First-principles data

[DFT (PBEsol)] Sr2ZrTiO6 (C2/m), Ag substituting for Sr, 1 in 6: net spin moment of the cell = 1 μB, largest spin moment on one atom = 0.352 μB
[r2SCAN meta-GGA] orthorhombic Ca2Bi2O7 (calcium bismuth oxide) (Imma): lattice constant a = 7.655 Å, lattice constant b = 10.63 Å, lattice constant c = 7.643 Å
[TASK] cubic LiCaCoH6 (lithium calcium cobalt hydride) (F-43m), (110) face, 9.4 Å slab: ionization energy = 4.76 eV
[r2SCAN meta-GGA] monoclinic Yb3Cu4Si4 (ytterbium copper silicide) (C2/m), neutral missing Yb atom (12-fold site), 33-atom supercell: mean outward shift of the defect site's first shell of neighbours = -0.073 Å, largest shift of a host atom = 0.144 Å
[HSE06 hybrid DFT] Ba2MgO3 (C2/c): volume = 17.6 Å³/atom
[r2SCAN meta-GGA] orthorhombic K4Ag2SbBi (Amm2), neutral missing K atom (site 2 of 2), 32-atom supercell: mean outward shift of the defect site's first shell of neighbours = -0.034 Å, largest shift of a host atom = 0.649 Å
[r2SCAN meta-GGA] Zr2Al3, (110) film, about 9 Å thick ({210} on the underlying cubic axes), with Sn for the outermost Al: density of states within about 0.2 eV of the Fermi level = 0.696 states/eV per atom
[r2SCAN meta-GGA] orthorhombic Ga5Sb3Se3 (Pmm2): density = 5.106 g/cm³, mean distance to the nearest neighbour = 2.477 Å, lattice constant a = 4.163 Å, lattice constant b = 12.41 Å, lattice constant c = 5.983 Å, mean distance from Ga to its 4 nearest neighbours = 2.564 Å